DFT results

We ran r2SCAN+rVV10 on a Pca2_1 Hf0.5Zr0.5O2 (111) slab in vacuum (5 cation layers) (c as the polar axis, Hf and Zr alternating plane by plane, 45 Å² slab cell carrying 1 added F⁻ on its positive face and the same number of added H⁺ on its negative face) (remark: not checked against measurements; sensitive to the arrangement of H; the k-mesh can miss a band edge) and found that its IE (positive polar face) is 7.36 eV, its ionization energy of the negative polar surface is 6.17 eV, its E_vac − E_CBM at the positive polar face is 3.08 eV, its electron affinity E_vac − E_C on the side with negative bound polarization charge is 1.89 eV and its calculated band gap E_g (counting any surface states) is 4.28 eV.